DFT results

We ran DFT-r2SCAN on oxygen interstitial near the interface between orthorhombic Hf0.5Zr0.5O2(100) and amorphous SiO2 (0.8 Å into amorphous SiO2 from interface 2, bonded to 1 O + 1 Si at charge +2 and to 1 Hf + 2 Si at charge -2) (remark: one site in one model; includes a wider rearrangement of the stack; its rebonding leaves an atom further out short of a bond; the same calculation in HSE06 missed its lab check) and found that its thermodynamic transition level (+2/+1) with respect to the valence band maximum of orthorhombic Hf0.5Zr0.5O2 is 0.51 eV.